DFT results

orthorhombic CuTe(001)/fcc Cu(100) by r2SCAN+rVV10 => separation work 1.10 J m-2, closest atomic contact across the interface 2.70 Å, ΔΦ (film relative to the substrate) -0.0279 eV
fcc Au(111) on a monoclinic InNbO4(110) substrate, fit 2 by r2SCAN+rVV10 with HSE06 band edges (remark: this method failed a lab check: a barrier's change between two metals on one substrate) => electron injection barrier 2.07 eV, hole injection barrier 2.80 eV